Within r²SCAN, cubic molybdenum (Mo) (Im-3m) (under uniaxial strain perpendicular to (100), in-plane lattice parameters fixed) (remark: past the first instability in r2SCAN) is found to have a d(Mo–Mo) (most elongated Mo–Mo bond, tensile strain ε = 12%) of 3.530 Å, a d(Mo–Mo) (most elongated Mo–Mo bond, tensile strain ε = 15%) of 3.624 Å, a d(Mo–Mo) (most elongated Mo–Mo bond, tensile strain ε = 18%) of 3.719 Å, a d(Mo–Mo) (most elongated Mo–Mo bond, tensile strain ε = 21%) of 3.813 Å, a d(Mo–Mo) (most elongated Mo–Mo bond, tensile strain ε = 24%) of 3.908 Å and a d(Mo–Mo) (most elongated Mo–Mo bond, tensile strain ε = 27%) of 4.002 Å.